Q: What does r2SCAN with semicore states give for a Zn atom (bonded to 5 O at 1.91 to 2.28 Å) in amorphous Ga-Zn oxide (Ga:Zn = 1:1) (defect-free, quenched sample 4) (remark: such values missed their lab check; a learned potential made the glass)?
A: The quadrupole coupling C_Q of ⁶⁷Zn is 35.6 MHz.

Task: estimate the LAK on r2SCAN geometries result for a Zn atom (with a share of the trapped electrons; neighbours O at 1.97, 2.09 and 2.10 Å; nearest metal Zn at 2.43 Å; 1.48 Å from the defect) at an O vacancy with one H 2.6 Å away (charge -1; as H on metal; the missing O was bonded to 4 Zn; the metals nearest to the vacant site are Zn at 1.5 Å, Zn at 1.6 Å, Zn at 1.8 Å, Zn at 2.1 Å and Zn at 3.5 Å) in a-Ga-Zn-O (cation ratio Ga:Zn = 1:2) (remark: such values missed their lab check; a learned potential made the glass; metals trap two of the electrons, and in HSE06 such forms are almost never as stable as charge +1; the sign means little, as η is near 1).
Answer: quadrupole coupling C_Q of ⁶⁷Zn -17.8 MHz and field-gradient asymmetry η 0.95

Q: What does r²SCAN give for a Zn atom (bonded to 4 O; 3.71 Å from the defect) at an O vacancy with one H 3.5 Å away (charge -1; as H on metal; the missing O was bonded to 1 In and 3 Zn; the metals nearest to the vacant site are In at 1.6 Å, Zn at 1.9 Å, Zn at 2.6 Å, Zn at 2.6 Å and Zn at 3.0 Å) in amorphous In-Zn oxide (In:Zn = 1:5) (remark: such values missed their lab check; a learned potential made the glass; metals trap two of the electrons, and in HSE06 such forms are almost never as stable as charge +1; includes a lasting rearrangement of the glass)?
A: The quadrupole coupling C_Q of ⁶⁷Zn is -23.5 MHz and the field-gradient asymmetry η is 0.81.

Q: What does LAK on r2SCAN geometries give for a Zn atom (bonded to 4 O; 3.69 Å from the defect) at an O vacancy holding one H (charge -1; as H on metal; the missing O was bonded to 1 In and 3 Zn; nearest metals In at 1.6 Å, Zn at 2.0 Å, Zn at 2.0 Å, Zn at 2.2 Å and Zn at 3.1 Å) in amorphous 2:1:3 indium-gallium-zinc oxide (remark: such values missed their lab check; a learned potential made the glass; it may ionize in a larger cell; metals trap two of the electrons, and in HSE06 such forms are almost never as stable as charge +1)?
A: The quadrupole coupling C_Q of ⁶⁷Zn is 12.0 MHz.

Task: estimate the r²SCAN result for a Zn atom (bonded to 4 O and 1 H; to 4 O without the defect; 2.17 Å from the defect) at an O vacancy with one H 2.4 Å away (charge -1; as H on metal; the missing O was bonded to 1 In and 2 Zn; the metals nearest to the vacant site are Zn at 1.5 Å, Zn at 1.6 Å, In at 2.4 Å, Zn at 2.8 Å and Zn at 2.9 Å) in amorphous 5:1:6 indium-gallium-zinc oxide (remark: such values missed their lab check; a learned potential made the glass; it may ionize in a larger cell; metals trap two of the electrons, and in HSE06 such forms are almost never as stable as charge +1).
Answer: quadrupole coupling C_Q of ⁶⁷Zn 20.1 MHz and field-gradient asymmetry η 0.47

Q: What does HSE06 on r2SCAN geometries give for a Zn atom (with a share of the trapped electrons; neighbours O at 1.96, 2.01 and 2.04 Å; nearest metal Ga at 2.54 Å; 2.29 Å from the defect) at interstitial H (charge -1; as a hydroxyl; nearest metals Zn at 2.3 Å, Ga at 2.3 Å, Ga at 2.4 Å, Ga at 2.7 Å and Ga at 3.0 Å) in a-Ga-Zn-O (cation ratio Ga:Zn = 5:1) (remark: such values missed their lab check; a learned potential made the glass; metals trap two of the electrons; includes a lasting rearrangement of the glass; the sign means little, as η is near 1)?
A: The quadrupole coupling C_Q of ⁶⁷Zn is -17.4 MHz and the field-gradient asymmetry η is 0.97.

Q: What does r²SCAN give for a Zn atom (bonded to 4 O; 3.68 Å from the defect) at an O vacancy (charge +2; the missing O was bonded to 2 In and 1 Zn; nearest metals In at 2.4 Å, In at 2.4 Å, Zn at 2.7 Å, Zn at 3.0 Å and Zn at 3.4 Å) in a-In-Zn-O (cation ratio In:Zn = 1:3) (remark: such values missed their lab check; a learned potential made the glass)?
A: The quadrupole coupling C_Q of ⁶⁷Zn is -15.7 MHz and the field-gradient asymmetry η is 0.40.

Q: What does LAK on r2SCAN geometries give for a Zn atom (bonded to 4 O; 3.83 Å from the defect) at an O vacancy (charge 0; the missing O was bonded to 4 In; nearest metals In at 1.6 Å, In at 1.9 Å, In at 2.0 Å, In at 2.7 Å and In at 3.6 Å) in amorphous 4:1:1 indium-gallium-zinc oxide (remark: such values missed their lab check; a learned potential made the glass)?
A: The quadrupole coupling C_Q of ⁶⁷Zn is -15.7 MHz.

Q: What does HSE06 on r2SCAN geometries give for a Zn atom (bonded to 4 O; to 5 O without the defect; 2.81 Å from the defect) at an O vacancy holding two H (charge +2; as one H on metal and a hydroxyl; the missing O was bonded to 3 In; nearest metals In at 2.0 Å, In at 2.3 Å, In at 2.7 Å, Zn at 2.8 Å and In at 3.5 Å) in amorphous In-Zn oxide (In:Zn = 5:1) (remark: such values missed their lab check; a learned potential made the glass)?
A: The quadrupole coupling C_Q of ⁶⁷Zn is 17.5 MHz.

Task: estimate the LAK on r2SCAN geometries result for a Zn atom (bonded to 5 O at 1.99 to 2.24 Å) in a-In-Zn-O (cation ratio In:Zn = 2:1) (pristine structure from quench run 7) (remark: such values missed their lab check; a learned potential made the glass).
Answer: quadrupole coupling C_Q of ⁶⁷Zn 11.7 MHz

Q: What does r2SCAN with semicore states give for a Zn atom (bonded to 4 O at 1.91 to 2.01 Å) in a-In-Zn-O (cation ratio In:Zn = 1:2) (pristine structure from quench run 5) (remark: such values missed their lab check; a learned potential made the glass)?
A: The quadrupole coupling C_Q of ⁶⁷Zn is -18.2 MHz.

Task: estimate the r²SCAN result for a Zn atom (bonded to 4 O; 3.89 Å from the defect) at interstitial H (charge -1; as H on metal; nearest metals Ga at 1.6 Å, Zn at 1.9 Å, Ga at 3.0 Å, Ga at 3.3 Å and Ga at 3.6 Å) in a-Ga-Zn-O (cation ratio Ga:Zn = 2:1) (remark: such values missed their lab check; a learned potential made the glass; usually not the lowest form at this charge; includes a lasting rearrangement of the glass; the sign means little, as η is near 1).
Answer: quadrupole coupling C_Q of ⁶⁷Zn 12.9 MHz and field-gradient asymmetry η 0.91

Q: What does r²SCAN give for a Zn atom (bonded to 4 O; 3.58 Å from the defect) at an O vacancy (charge 0; the missing O was bonded to 2 In and 1 Ga; nearest metals In at 1.5 Å, In at 2.0 Å, Ga at 2.1 Å, Ga at 3.2 Å and Zn at 3.4 Å) in amorphous 2:1:2 indium-gallium-zinc oxide (remark: such values missed their lab check; a learned potential made the glass)?
A: The quadrupole coupling C_Q of ⁶⁷Zn is -21.4 MHz and the field-gradient asymmetry η is 0.35.

Task: estimate the r²SCAN result for a Zn atom (bonded to 4 O; 3.36 Å from the defect) at an O vacancy holding one H (charge -1; as H on metal; the missing O was bonded to 1 Ga and 2 Zn; nearest metals Zn at 1.6 Å, Ga at 1.6 Å, Zn at 2.6 Å, Zn at 2.7 Å and Zn at 3.4 Å) in amorphous In-Ga-Zn oxide (In:Ga:Zn = 2:1:1) (remark: such values missed their lab check; a learned potential made the glass; it may ionize in a larger cell; metals trap two of the electrons, and in HSE06 such forms are almost never as stable as charge +1).
Answer: quadrupole coupling C_Q of ⁶⁷Zn -9.6 MHz and field-gradient asymmetry η 0.65

Task: estimate the LAK on r2SCAN geometries result for a Zn atom (bonded to 5 O; 3.44 Å from the defect) at an O vacancy (charge +2; the missing O was bonded to 1 In and 2 Ga; nearest metals Ga at 2.0 Å, In at 2.6 Å, Zn at 2.8 Å, Ga at 2.8 Å and Ga at 3.2 Å) in reduced-density amorphous InGaZnO₄ (ρ = 5.24 g cm⁻³) (remark: such values missed their lab check; a learned potential made the glass; includes a lasting rearrangement of the glass).
Answer: quadrupole coupling C_Q of ⁶⁷Zn -14.1 MHz

Q: What does HSE06 on r2SCAN geometries give for a Zn atom (bonded to 4 O; 3.14 Å from the defect) at interstitial H (charge -1; as a hydroxyl; nearest metals Zn at 2.5 Å, Zn at 2.7 Å, Zn at 2.8 Å, Zn at 2.8 Å and Ga at 3.0 Å) in amorphous 1:1:4 indium-gallium-zinc oxide (remark: such values missed their lab check; a learned potential made the glass; metals trap two of the electrons, and in HSE06 such forms are almost never as stable as charge +1; the sign means little, as η is near 1)?
A: The quadrupole coupling C_Q of ⁶⁷Zn is -13.6 MHz.